Computed values

La3Au (Pnma) was studied in DFT-r2SCAN, where its V$_{zz}$(Au) equals 29.8 ×10²¹ V/m², its asymmetry parameter of the electric field gradient at Au equals 0.06, its absolute value of eQV_zz/h at the gold nucleus equals 394 MHz and its frequency of the uppermost Au NQR line equals 197 MHz. The 197Au Mössbauer parameters of Sc$_{2}$Au$_{2}$Zn$_{15}$ (R$\bar{3}$m) was studied in DFT-r2SCAN, where its ΔE$_{Q}$(Au) equals 0.29 mm/s, its V$_{zz}$(Au) equals 2.76 ×10²¹ V/m² and its asymmetry parameter of the electric field gradient at Au equals 0.00. Ba on Hf's site next to C on O's site in monoclinic HfO2 (P21/c) was studied in DFT-HSE06, where its (+1/+2) charge transition level above the VBM equals 3.30 eV and its (+1/+2) charge transition level below the CBM equals 2.42 eV. the interface between Al$_{0.9}$Sr$_{0.1}$O$_{1.45}$ and Si was studied in DFT-r2SCAN (remark: a learned potential made the glass; this method failed its lab check), where its insulator density equals 3.064 g cm⁻³ and its high-frequency dielectric constant of the insulator equals 2.660. Within DFT-r2SCAN, Y$_{2}$RhZn (P4/mmm) is found to have an asymmetry parameter of the electric field gradient at Y of 0.00 and an asymmetry parameter of the electric field gradient at Rh of 0.00. Within DFT-r2SCAN, CaMoN$_{3}$ (C2/m) (at T = 600 K) is found to have a median velocity of phonons carrying heat along the worst-conducting direction of 2.3 km s⁻¹ and a median τ$_{ph}$ (heat carriers, lowest-κ direction) of 2.9 ps. BaCa$_{2}$IrO$_{5}$ (Immm) was studied in DFT-r2SCAN, where its compression modulus equals 137 GPa. Within DFT-r2SCAN, AlSnIrO$_{6}$ (P$\bar{3}$1c) is found to have a V$_{zz}$(Ir) of 12.7 ×10²¹ V/m², an asymmetry parameter of the electric field gradient at Ir of 0.00, an absolute value of eQV_zz/h at the iridium nucleus of 251 MHz and a frequency of the uppermost Ir NQR line of 125 MHz. Ti3Mn3SiAs2 (P-62m) was studied in r²SCAN+SOC, where its orbital moment per Ti atom (M ∥ c) equals -0.014 μB, its orbital moment per Mn atom (M ∥ c) equals 0.017 μB, its orbital moment per Si atom (M ∥ c) equals 0.000 μB, its Mn orbital moment for magnetization along the a axis equals 0.017 μB and its Si orbital moment for magnetization along the a axis equals -0.002 μB. Within r²SCAN+U+rVV10, RbMnH$_{2}$Cl$_{8}$ (P$\bar{1}$) is found to have an energy offset ΔE to the next same-spin valence band of 0.06 eV. Within DFT-r2SCAN, K$_{2}$Mg(H$_{2}$P$_{2}$O$_{7}$)$_{2}$·2H$_{2}$O (P$\bar{1}$) (at T = 300 K) is found to have a frequency at 90% cumulative lattice thermal conductivity for 100 nm grains of 239 cm⁻¹. Within HSE06+SOC, p-type conduction in BiAlBr$_{6}$ (P$\bar{1}$) is found to have a maximum PF/τ at 900 K of 7.0 ×10¹⁰ W/(m K² s). Within DFT-r2SCAN, HfZr$_{5}$ (Cmmm) is found to have an electron population outside the atomic regions per formula unit of 0.02. Within DFT-r2SCAN, YScAg (I4mm) is found to have an electron population outside the atomic regions per formula unit of 0.20. Within DFT-r2SCAN, Mg2ZnTeO6 (R3) is found to have a m* (hole polaron) of 11 m_0. Within DFT-HSE06, a pair made of As on a lattice site and As on a lattice site in diamond (carbon) (remark: As_C–As_C(-2) is lower with its parts further apart; shallow levels aren't counted) is found to have a lowest stable q of -2 e. Within r²SCAN with HSE06 band edges, a H interstitial defect in double perovskite barium indium niobate (at the allowed chemical potentials that minimize its formation energy) is found to have an energy of defect formation with the Fermi level at the gap centre of 0.98 eV. P-type conduction in Ag$_{2}$In$_{2}$SiSe$_{6}$ (Cc) was studied in r²SCAN+SOC (remark: The undoped crystal's own electrons and holes change the coefficient by 10 μV/K or more up to 10¹⁸ per cm³ at 900 K, and the second set's often at heavier doping and lower temperature too. Those values hang on the gap, and on giving electrons and holes the same relaxation time. r2SCAN usually makes a gap too narrow. HSE06 gives these bands a gap of 1.41 eV), where its maximum PF/τ at room temperature with a Seebeck coefficient of at least 100 μV/K in magnitude equals 6.3 ×10¹⁰ W/(m K² s). Within DFT-r2SCAN, Fe$_{5}$Pt (P4/mmm) is found to have a V$_{zz}$(Pt) of -3.05 ×10²¹ V/m² and an asymmetry parameter of the electric field gradient at Pt of 0.00. Within DFT-r2SCAN, Mg$_{6}$ZnAl (P$\bar{6}$m2) is found to have an average partial charge on zinc by Bader partitioning of -3.49 e. Within r²SCAN+rVV10, the 193Ir Mössbauer parameters of IrSF (R3m) is found to have a ΔE$_{Q}$(Ir) of -0.35 mm/s, a V$_{zz}$(Ir) of -2.27 ×10²¹ V/m² and an asymmetry parameter of the electric field gradient at Ir of 0.00. A Mg-for-Cu substitution in KCu$_{2}$NbSe$_{4}$ (Ama2) (site 4a: 0 0 0.26) was studied in DFT-HSE06, where its acceptor ionization energy (−1/0) equals 1.88 eV and its (−1/0) charge transition level below the CBM equals 0.33 eV. Ba6AuN (P-31m) was studied in r²SCAN+rVV10, where its absolute value of eQV_zz/h at the gold nucleus equals 334 MHz and its frequency of the uppermost Au NQR line equals 167 MHz. Within r²SCAN+U, CsEuCl3 (Pm-3m) is found to have a Weiss constant θ of -4.3 K. Within DFT-r2SCAN, CaCrIn$_{5}$ (P4/mmm) is found to have a distance to the convex hull of 40 meV atom⁻¹. Electron transport in ordered Sn$_{0.5}$Ge$_{0.5}$Te (Pnma) was studied in r²SCAN+SOC (remark: The undoped crystal's own electrons and holes change the coefficient by 10 μV/K or more up to 10¹⁸ per cm³ at 300 K, up to 10¹⁹ at 600 K and up to 10²⁰ at 900 K, and the second set's often at heavier doping and lower temperature too. Those values hang on the gap, and on giving electrons and holes the same relaxation time. r2SCAN usually makes a gap too narrow. HSE06 gives these bands a gap of 0.47 eV), where its maximum PF/τ at room temperature with a Seebeck coefficient of at least 100 μV/K in magnitude equals 7.3 ×10¹⁰ W/(m K² s) and its maximum PF/τ at 900 K with a Seebeck coefficient of at least 100 μV/K in magnitude equals 48 ×10¹⁰ W/(m K² s). P-type conduction in Ca$_{3}$SnTe$_{4}$ (P4/mmm) was studied in r²SCAN+SOC (remark: The undoped crystal's own electrons and holes change the coefficient by 10 μV/K or more up to 10¹⁸ per cm³ at 900 K, and the second set's often at heavier doping and lower temperature too. Those values hang on the gap, and on giving electrons and holes the same relaxation time. r2SCAN usually makes a gap too narrow. HSE06 gives these bands a gap of 0.86 eV), where its maximum PF/τ at 900 K equals 28 ×10¹⁰ W/(m K² s). Within DFT-r2SCAN, MgIrB (P$\bar{6}$m2) is found to have a T$_{vis}$ of a 10 nm film of 59 %. Within r²SCAN+SOC, Cs$_{2}$AgFeCl$_{6}$ (cesium silver iron chloride) (Fm$\bar{3}$m) is found to have an orbital moment per Fe atom (M ∥ c) of 0.029 μB, an orbital moment per Cl atom (M ∥ c) of 0.002 μB, a Fe orbital moment for magnetization along the a axis of 0.028 μB and a Cl orbital moment for magnetization along the a axis of 0.002 μB. RbBa$_{2}$CeBr$_{8}$ (P2/m) was studied in r²SCAN+U shifted to the HSE06 gap, where its long-wavelength refractive index equals 1.60, its high-frequency dielectric constant ε$_{∞}$ equals 2.57, its n(589 nm) equals 1.62, its Δn (long-wavelength limit) equals 0.033, its birefringence Δn at 589 nm equals 0.034 and its Abbe number V$_{d}$ equals 51. Within r²SCAN+SOC, p-type conduction in Ba$_{5}$Bi$_{2}$O$_{10}$ (Cc) (remark: The holes are so heavy that they may hop rather than move in bands, which the calculation assumes) is found to have a Seebeck coefficient at 600 K and a carrier concentration of 1e+18 cm⁻³ of 840 uV/K, a Seebeck coefficient at 600 K and a carrier concentration of 1e+19 cm⁻³ of 641 uV/K, a Seebeck coefficient at 600 K and a carrier concentration of 1e+20 cm⁻³ of 443 uV/K and a Seebeck coefficient at 600 K and a carrier concentration of 1e+21 cm⁻³ of 249 uV/K. Within r²SCAN+rVV10, Li3NpCl8 (R-3m) is found to have a number of 6d electrons per neptunium atom in filled states of 2.4, a number of 5f electrons per neptunium atom in filled states of 3.8, an occupied Np 5f band centre relative to the VBM of -1.45 eV, a number of 3p electrons per chlorine atom in filled states of 5.4 and an occupied Cl 3p band centre relative to the VBM of -1.95 eV.